DFT results

| compound | symmetry | case | theory | remark | energy per atom referenced to the R3 atomic arrangement [meV/atom] |
|---|---|---|---|---|---|
| HfTiSnS₆ | No. 148 | R3̄ configuration, 100% heteroatomic pairs | DFT (LDA) | doubtful: it includes the strain energy of another functional's geometry | 0.094 |
| ZrTiSnS₆ | No. 148 | R3̄ configuration, 100% heteroatomic pairs | HSE06+D3 | - | 0.058 |
| HfZrSnSe6 | R-3 | R-3 order with 0% unlike pairs | r2SCAN+D3(BJ) | - | -18.66 |
| Li₂SiWO₆ | No. 148 | R3̄ configuration, 100% heteroatomic pairs | PBEsol0 | doubtful: it includes the strain energy of another functional's geometry | 4.187 |
| Ca₂NiPdO₆ | No. 148 | R3̄ configuration, 100% heteroatomic pairs | DFT-PBEsol | - | 1.404 |
| As3SeS2Cl3 | P1 | P1 order with 40% unlike pairs | HISS | doubtful: it includes the strain energy of another functional's geometry | 72.35 |
| SiGeSb2Se6 | R-3 | R-3 order with 0% unlike pairs | r2SCAN+D3(BJ) | - | 2.374 |
| Mo₃IrPtAl₃ | No. 143 | P3 configuration, 50% heteroatomic pairs | HSE03 | doubtful: it includes the strain energy of another functional's geometry | -4.431 |
| ScIn₃S₆ | No. 148 | - | revTPSS | doubtful: it includes the strain energy of another functional's geometry | -8.727 |
| Rh₄BiP₃S₄ | No. 146 | P1 configuration, 50% heteroatomic pairs | PET-OMAD-S+D3(BJ) (machine-learned potential) | - | -0.855 |